DFT results

| crystal | case | method | remark | passivation reaction energy (negative if exothermic) exchanging atoms with F2 molecules (Fermi level at mid-gap of In0.5Ga0.5As) [eV] | passivation reaction energy (negative if exothermic) from 2 HF, releasing H2 (Fermi level at mid-gap of In0.5Ga0.5As) [eV] |
|---|---|---|---|---|---|
| (V_O + 2F) defect near the Al₂O₃/In₀.₅Ga₀.₅As(001) interface with cation termination of the In₀.₅Ga₀.₅As | interface 1 (cation-terminated upper (001) face of In₀.₅Ga₀.₅As under Al₂O₃), 0.1 Å into In₀.₅Ga₀.₅As | HISS | one site in one model; a nearby site is lower; a lower state of another sort isn't counted; not checked against measurements | -7.97 | -1.89 |